Crystal  Space group  Functional  Energy separation ΔE to the next valence band [eV]
ReO3-type ZrCaF6  -  r²SCAN  0.00
SrBr2·2H2O  C2/c  r²SCAN  0.00
CaMgSnO4  Imma  r²SCAN  0.09
PdCa3As2  Pnma  r²SCAN  0.00
Ag2BaSiTe2Se2  C2  r2SCAN+rVV10  1.60
IrPCl2  P3m1  r2SCAN+rVV10  0.00
C9H7N3  P-1  r2SCAN+rVV10  0.03
CsScH2As2O8  P-1  r²SCAN  0.00
K2TiBr2Cl4  I4/mmm  r2SCAN+rVV10  0.00
VCeKO5  C2/c  r²SCAN  0.40
Sr7H12Cl2  P-6  r²SCAN  0.00
BaAl2S4  I422  r2SCAN+rVV10  0.00
CaY2SnO6  R-3  r²SCAN  0.15
TlK2AsCl6  R3  r2SCAN+rVV10  1.68
SnAl2OCl6  P2_1/c  r2SCAN+rVV10  0.00
HgPrCsSe3  Cmcm  r2SCAN+rVV10  0.02